Computed values

| crystal | functional | remark | shortest bond from adsorbate Si to surface Si [Å] | shortest bond from adsorbate Si to surface Ti [Å] | shortest bond from adsorbate H to surface Ti [Å] | longest Si-H bond length within the adsorbate [Å] | Si-Si bond length within the adsorbate [Å] |
|---|---|---|---|---|---|---|---|
| SiH<sub>2</sub>SiH<sub>2</sub>* on TiSi<sub>2</sub>(131) (C54 phase, Si/Ti termination, cell with a < b < c) | rev-vdW-DF2 | some starts fell apart, so it may be short-lived | 2.35 | 2.59 | 1.94 | 1.61 | 2.49 |